Calculated properties

[HSE] cubic BN, C(B)–Mg(B), charge -1, spin 1/2, about C1 symmetry, nucleus: B with 4 N at 1.56 to 1.57 Å, 2.35 Å from the atom with the most spin (remark: this charge is never the stable one; in a test radical the isotropic part was over 25% off the all-electron value): boron-11 hyperfine tensor eigenvalue closest to zero = 15.5 MHz, intermediate-magnitude principal value of A(¹¹B) = 17.2 MHz, ¹¹B hyperfine tensor eigenvalue of largest magnitude = 19.9 MHz, part of the ¹¹B hyperfine constant a_iso due to core-electron spin polarization = -0.55 MHz